First-principles data

| Crystal | Space group | Case | Theory | Surface energy [J/m²] |
|---|---|---|---|---|
| Mg3NiRh2 | No. 65 | (131) slab, ISPIN = 1 | PBEsol | 1.7 |
| SnTaS2 | No. 194 | (0001) slab | r²SCAN | 0.4 |